Computed values

WC run on Janus PtSSe [P3m1], sheet, 4 layers (remark: doubtful) finished: N(E) within ~0.2 eV of E_F = 0.159 states/eV per atom
DFT (PBEsol) run on In2AlGaO6 [R3] finished: mean electronic dielectric constant ε_∞ = 4.435, n_avg (long-wavelength limit, mean over directions) = 2.106, birefringence n_∥ − n_⊥ relative to the optic axis = -0.067